When SrPd5Sb3 [Cmcm, #63] is calculated with r2SCAN, the minimum Pd–Sb interatomic distance is 2.57 angstrom and the minimum Sr–Sb interatomic distance is 3.51 angstrom.
We ran r2SCAN on BeAsH [Pmc21, #26] and found that its minimum Be–H interatomic distance is 1.43 angstrom and its minimum Be–As interatomic distance is 2.25 angstrom.
When V5Cr5P6 [Amm2, #38] is calculated with r2SCAN, the minimum V–P interatomic distance is 2.32 angstrom, the minimum Cr–P interatomic distance is 2.33 angstrom and the dNN(Cr–Cr) is 2.39 angstrom.
When Ga2ThBr6 [Pnnm] is calculated with r²SCAN+rVV10, the minimum Th–Br interatomic distance is 2.85 angstrom and the minimum Ga–Br interatomic distance is 3.05 angstrom.
When Sr3Pd3Zn8 [Immm, #71] is calculated with r2SCAN, the minimum Pd–Zn interatomic distance is 2.59 angstrom, the minimum Sr–Pd interatomic distance is 3.14 angstrom and the minimum Sr–Zn interatomic distance is 3.14 angstrom.
We ran r²SCAN+rVV10 on CrZr3Te8 [R-3m, #166] and found that its minimum Cr–Te interatomic distance is 2.78 angstrom and its minimum Zr–Te interatomic distance is 2.89 angstrom.
When La4PdC [C2/c, #15] is calculated with r2SCAN, the minimum La–C interatomic distance is 2.56 angstrom and the minimum La–Pd interatomic distance is 2.87 angstrom.
When RbKCd2Br6 [C2/c, #15] is calculated with r²SCAN+rVV10, the minimum Cd–Br interatomic distance is 2.59 angstrom, the minimum K–Br interatomic distance is 3.25 angstrom and the minimum Rb–Br interatomic distance is 3.30 angstrom.
When RbNaVTe3 [Cmcm, #63] is calculated with r²SCAN+rVV10, the minimum V–Te interatomic distance is 2.49 angstrom, the minimum Na–Te interatomic distance is 3.00 angstrom and the minimum Rb–Te interatomic distance is 3.75 angstrom.
When YNi2Zn10 [Fmmm] is calculated with r2SCAN, the minimum Ni–Zn interatomic distance is 2.46 angstrom, the dNN(Zn–Zn) is 2.48 angstrom and the minimum Y–Zn interatomic distance is 3.03 angstrom.
We ran r²SCAN+rVV10 on Sr3PdAs4 [Immm, #71] and found that its dNN(As–As) is 2.49 angstrom, its minimum Pd–As interatomic distance is 2.50 angstrom and its minimum Sr–As interatomic distance is 3.10 angstrom.
We ran r²SCAN+rVV10 on Sr6Sb2ON [Fm-3m, #225] and found that its minimum Sr–N interatomic distance is 2.54 angstrom, its minimum Sr–O interatomic distance is 2.57 angstrom and its minimum Sr–Sb interatomic distance is 3.62 angstrom.
When ZrAgSn [P63mc, #186] is calculated with r2SCAN, the minimum Ag–Sn interatomic distance is 2.72 angstrom and the minimum Zr–Ag interatomic distance is 3.07 angstrom.
When Pd7GaAs2 [I4/mmm, #139] is calculated with r2SCAN, the minimum Pd–As interatomic distance is 2.49 angstrom, the minimum Pd–Ga interatomic distance is 2.76 angstrom and the dNN(Pd–Pd) is 2.76 angstrom.
We ran r²SCAN+rVV10 on Ba2Cu2As3 [Cmcm] and found that its minimum Cu–As interatomic distance is 2.32 angstrom and its minimum Ba–As interatomic distance is 3.37 angstrom.
We ran r²SCAN+rVV10 on Ba3SrS [Pm-3m] and found that its minimum Ba–S interatomic distance is 3.17 angstrom and its minimum Ba–Sr interatomic distance is 4.49 angstrom.
When TmMgInBr6 [P-31c, #163] is calculated with r²SCAN+rVV10, the minimum Mg–Br interatomic distance is 2.68 angstrom, the minimum Tm–Br interatomic distance is 2.75 angstrom and the minimum In–Br interatomic distance is 3.23 angstrom.
When RbKNaF4 [Cmc21, #36] is calculated with r2SCAN, the dNN(F–F) is 1.99 angstrom, the minimum Na–F interatomic distance is 2.21 angstrom, the minimum K–F interatomic distance is 2.59 angstrom and the minimum Rb–F interatomic distance is 2.70 angstrom.
We ran r²SCAN+rVV10 on Hg3In2S6 [R3, #146] and found that its minimum In–S interatomic distance is 2.46 angstrom and its minimum Hg–S interatomic distance is 2.47 angstrom.
When C15H16N5O3 [P-1] is calculated with r²SCAN+rVV10, the minimum H–O interatomic distance is 0.98 angstrom, the minimum C–H interatomic distance is 1.08 angstrom, the minimum C–O interatomic distance is 1.22 angstrom, the minimum C–N interatomic distance is 1.33 angstrom and the dNN(N–N) is 1.35 angstrom.
We ran r2SCAN on NiRu2 [Cmcm, #63] and found that its minimum Ni–Ru interatomic distance is 2.55 angstrom.
When ErAu [Pm-3m] is calculated with r2SCAN, the minimum Er–Au interatomic distance is 3.06 angstrom.
When NiSe3O9 [Cc] is calculated with r²SCAN+U, the minimum Se–O interatomic distance is 1.59 angstrom and the minimum Ni–O interatomic distance is 2.03 angstrom.
We ran r²SCAN+rVV10 on Rb2ThS3 [C2/m, #12] and found that its minimum Th–S interatomic distance is 2.81 angstrom and its minimum Rb–S interatomic distance is 3.16 angstrom.
When Zr6SnBi [Amm2] is calculated with r2SCAN, the dNN(Zr–Zr) is 2.97 angstrom, the minimum Zr–Sn interatomic distance is 3.03 angstrom and the minimum Zr–Bi interatomic distance is 3.04 angstrom.
When La6As3Se2S [C2/m, #12] is calculated with r²SCAN+rVV10, the minimum La–As interatomic distance is 3.01 angstrom, the minimum La–S interatomic distance is 3.03 angstrom and the minimum La–Se interatomic distance is 3.08 angstrom.
When neptunium(V) oxide [P2/c, #13] is calculated with r²SCAN+U, the minimum Np–O interatomic distance is 1.87 angstrom.
When K3ReF8 [P63mc, #186] is calculated with r2SCAN, the minimum Re–F interatomic distance is 1.93 angstrom and the minimum K–F interatomic distance is 2.67 angstrom.
We ran r²SCAN+U on Rb2CdNp3O12 [P-1, #2] and found that its minimum Np–O interatomic distance is 1.86 angstrom, its minimum Cd–O interatomic distance is 2.22 angstrom and its minimum Rb–O interatomic distance is 3.01 angstrom.
We ran r2SCAN on Mg2ZrCo [P4mm, #99] and found that its minimum Zr–Co interatomic distance is 2.67 angstrom, its minimum Mg–Co interatomic distance is 2.74 angstrom and its dNN(Mg–Mg) is 3.14 angstrom.
When Ba2NiPd3Sb4 [P-4m2, #115] is calculated with r2SCAN, the minimum Ni–Sb interatomic distance is 2.68 angstrom, the minimum Pd–Sb interatomic distance is 2.68 angstrom and the minimum Ba–Ni interatomic distance is 3.52 angstrom.
We ran r2SCAN on Y4MgCu5 [P4/mmm, #123] and found that its minimum Mg–Cu interatomic distance is 2.80 angstrom and its minimum Y–Cu interatomic distance is 2.98 angstrom.